Calculated properties

Formula & System & Method & Remark & Vacuum-referenced O 1s core-level binding energy calibrated against one experimental peak [eV] & ΔBE(O 1s) vs. gas-phase H$_2$O (reference O bonded to 2 H) [eV] \\
\hline
gaseous triisopropoxoaluminium (Al(OiPr)3) & O atom (bonded to C and Al; one of 3 alike), free molecule & RPBE ΔSCF on r²SCAN+rVV10 geometries & its lab check passed, but lacked some of these elements & 536.80 & -3.10 \\